{"formula": "gaseous SnMe3(dmp)⁺", "case": "doublet, rearranged, cation of: (3-dimethylaminopropyl)trimethyltin", "xc": "ωB97X-D3(BJ)", "minimum internuclear distance r_min(Sn–C) [Å]": 2.121, "d(Sn–N) [Å]": 2.236}
{"formula": "gaseous Sn(allyl)2⁻", "case": "doublet, rearranged, anion of: bis(allyl)tin", "xc": "ωB97X-D3(BJ)", "minimum internuclear distance r_min(Sn–C) [Å]": 2.263}
{"formula": "gaseous Sn(allyl)Cl3⁻", "case": "doublet, in loosely held pieces, anion of: (allyl)trichlorotin", "xc": "ωB97X-D3(BJ)", "minimum internuclear distance r_min(Sn–C) [Å]": 3.668, "minimum internuclear distance r_min(Sn–Cl) [Å]": 2.453}
{"formula": "gaseous SnEt3Cl⁻", "case": "doublet, anion of: chlorotriethyltin", "xc": "ωB97X-D3(BJ)", "minimum Sn–C distance between central atom and ligand [Å]": 2.177, "longest Sn–C distance from the central atom to a ligand [Å]": 2.260, "d(Sn–Cl) [Å]": 2.715, "smallest ∠(C–Sn–C) [°]": 99, "max. bond angle C-Sn-C [°]": 104, "smallest C–Sn–Cl valence angle [°]": 90}
{"formula": "gaseous SnMe3(Me-amd)", "case": "name: (N,N'-dimethylacetamidinato)trimethyltin", "xc": "ωB97X-D3(BJ)", "minimum Sn–C distance between central atom and ligand [Å]": 2.124, "longest Sn–C distance from the central atom to a ligand [Å]": 2.149, "minimum Sn–N distance between central atom and ligand [Å]": 2.082, "longest Sn–N distance from the central atom to a ligand [Å]": 2.688, "smallest ∠(C–Sn–C) [°]": 108, "max. bond angle C-Sn-C [°]": 117}
{"formula": "gaseous SnMe3(CH2Ph)", "case": "name: (benzyl)trimethyltin", "xc": "ωB97X-D3(BJ)", "minimum Sn–C distance between central atom and ligand [Å]": 2.132, "longest Sn–C distance from the central atom to a ligand [Å]": 2.155, "smallest ∠(C–Sn–C) [°]": 108, "max. bond angle C-Sn-C [°]": 111}
{"formula": "gaseous SnCp", "case": "name: (cyclopentadienyl)tin", "xc": "ωB97X-D3(BJ)", "minimum Sn–C distance between central atom and ligand [Å]": 2.383, "longest Sn–C distance from the central atom to a ligand [Å]": 2.991}
{"formula": "gaseous SnCpCl3", "xc": "PBE0-D3(BJ)", "min. d(Sn-C) (central atom–ligand) [Å]": 2.167, "longest tin-carbon distance from centre to ligand [Å]": 3.588, "min. d(Sn-Cl) (central atom–ligand) [Å]": 2.301, "longest tin-chlorine distance from centre to ligand [Å]": 2.317, "IAO charge on the central Sn [e]": 1.28, "net atomic charge of the central tin atom by Bader partitioning [e]": 1.92}
{"formula": "gaseous SnMe2Cl2⁺", "case": "doublet, cation of: dichlorodimethyltin", "xc": "ωB97X-D3(BJ)", "minimum Sn–C distance between central atom and ligand [Å]": 2.105, "longest Sn–C distance from the central atom to a ligand [Å]": 2.461, "tin–chlorine distance (centre to ligand) [Å]": 2.254, "carbon–tin–carbon angle [°]": 103, "smallest C–Sn–Cl valence angle [°]": 96, "widest angle at tin between Sn–C and Sn–Cl bonds [°]": 121}
{"formula": "gaseous SnMe3(NCO)⁺", "case": "doublet, cation of: (isocyanato)trimethyltin", "xc": "ωB97X-D3(BJ)", "minimum Sn–C distance between central atom and ligand [Å]": 2.093, "longest Sn–C distance from the central atom to a ligand [Å]": 2.476, "d(Sn–N) [Å]": 1.970, "smallest ∠(C–Sn–C) [°]": 98, "max. bond angle C-Sn-C [°]": 133, "smallest C–Sn–N valence angle [°]": 94}
{"formula": "gaseous SnMe2(iPr)", "case": "name: isopropyldimethyltin", "xc": "ωB97X-D3(BJ)", "minimum Sn–C distance between central atom and ligand [Å]": 2.156, "longest Sn–C distance from the central atom to a ligand [Å]": 2.177, "smallest ∠(C–Sn–C) [°]": 106, "max. bond angle C-Sn-C [°]": 108}
{"formula": "gaseous SnMe3(tBu)", "xc": "PBE0-D3(BJ)", "min. d(Sn-C) (central atom–ligand) [Å]": 2.152, "longest tin-carbon distance from centre to ligand [Å]": 2.182, "IAO charge on the central Sn [e]": 1.14, "net atomic charge of the central tin atom by Bader partitioning [e]": 1.58}
{"formula": "gaseous SnMe3(NH2)⁻", "case": "doublet, anion of: amidotrimethyltin", "xc": "ωB97X-D3(BJ)", "remark": "the ion is at best metastable", "minimum Sn–C distance between central atom and ligand [Å]": 2.183, "longest Sn–C distance from the central atom to a ligand [Å]": 2.270, "d(Sn–N) [Å]": 2.214, "smallest ∠(C–Sn–C) [°]": 96, "max. bond angle C-Sn-C [°]": 102, "smallest C–Sn–N valence angle [°]": 94}
{"formula": "gaseous SnMe3(NHMe)", "xc": "PBE0-D3(BJ)", "min. d(Sn-C) (central atom–ligand) [Å]": 2.140, "longest tin-carbon distance from centre to ligand [Å]": 2.153, "central-atom-to-ligand Sn-N distance [Å]": 2.042, "IAO charge on the central Sn [e]": 1.28, "net atomic charge of the central tin atom by Bader partitioning [e]": 1.74}
{"formula": "gaseous SnMe2(tBu)⁻", "case": "singlet, anion of: (tert-butyl)dimethyltin", "xc": "ωB97X-D3(BJ)", "minimum Sn–C distance between central atom and ligand [Å]": 2.232, "longest Sn–C distance from the central atom to a ligand [Å]": 2.268, "smallest ∠(C–Sn–C) [°]": 94, "max. bond angle C-Sn-C [°]": 96}
{"formula": "gaseous SnMe3(OCH2CF3)⁺", "case": "doublet, cation of: trimethyl(2,2,2-trifluoroethoxo)tin", "xc": "ωB97X-D3(BJ)", "minimum Sn–C distance between central atom and ligand [Å]": 2.097, "longest Sn–C distance from the central atom to a ligand [Å]": 2.518, "d(Sn–O) [Å]": 1.957, "smallest ∠(C–Sn–C) [°]": 94, "max. bond angle C-Sn-C [°]": 134, "smallest C–Sn–O valence angle [°]": 86}
{"formula": "gaseous SnMe2(OH)", "case": "name: hydroxodimethyltin", "xc": "ωB97X-D3(BJ)", "minimum Sn–C distance between central atom and ligand [Å]": 2.146, "longest Sn–C distance from the central atom to a ligand [Å]": 2.160, "d(Sn–O) [Å]": 1.987, "carbon–tin–carbon angle [°]": 111, "smallest C–Sn–O valence angle [°]": 100, "widest angle at tin between Sn–C and Sn–O bonds [°]": 106}
{"formula": "gaseous SnMe2(iPr)⁺", "case": "singlet, cation of: isopropyldimethyltin", "xc": "ωB97X-D3(BJ)", "minimum Sn–C distance between central atom and ligand [Å]": 2.102, "longest Sn–C distance from the central atom to a ligand [Å]": 2.128, "smallest ∠(C–Sn–C) [°]": 117, "max. bond angle C-Sn-C [°]": 122}
{"formula": "gaseous Sn(vinyl)4⁻", "case": "doublet, anion of: tetravinyltin", "xc": "ωB97X-D3(BJ)", "remark": "the ion is at best metastable", "minimum Sn–C distance between central atom and ligand [Å]": 2.169, "longest Sn–C distance from the central atom to a ligand [Å]": 2.247, "smallest ∠(C–Sn–C) [°]": 96, "max. bond angle C-Sn-C [°]": 161}